DFT results

amorphous Si₃N₄ with NH₂ and NH surface densities of 4.3 and 4.3 nm⁻², respectively, Si atom (bonded to 4 Cl, and to N of the surface) of intact adsorbed SiCl4, adsorption density 0.86 nm⁻² by PBEsol ΔSCF on r2SCAN+rVV10 geometries (remark: its lab check passed, but had no case like this; one small patch, and a learned potential made the glass; the surface is metastable, as it has a lower form; a bond of the surface opens) -> Si 2p3/2 XPS binding energy referred to the vacuum level of the surface before adsorption and calibrated to a single measured peak 106.58 eV, binding energy offset of the silicon 2p3/2 photoemission peak from the substrate's own peak 1.47 eV
electron-impact ion-pair formation from gas-phase Ti(SH)₄ yielding Ti(SH)₃⁺ and SH⁻ by PBE0-D3(BJ)//ωB97X-D3(BJ) (remark: not checked against measurements) -> thermochemical threshold at 0 K 8.64 eV